DFT results

Rh2In2Sn [P-3m1], +1.5% biaxial strain in the (0001) plane / r2SCAN / softest optical mode frequency at q = 0 (negative if unstable) 101.0 cm-1
tetragonal Cd2AsI [I-42d] / HSE06 / softest optical mode frequency at q = 0 (negative if unstable) 27.98 cm-1
cubic CuAlC4N4 [P-43m] / PBEsol / softest optical mode frequency at q = 0 (negative if unstable) 71.66 cm-1 / mean high-frequency relative permittivity 2.880 / directionally averaged long-wavelength refractive index 1.697 / Δn (n_e − n_o) 0.000
orthorhombic FrHO [Cmc21] / PBEsol / softest optical mode frequency at q = 0 (negative if unstable) 47.41 cm-1 / mean high-frequency relative permittivity 3.416 / directionally averaged long-wavelength refractive index 1.848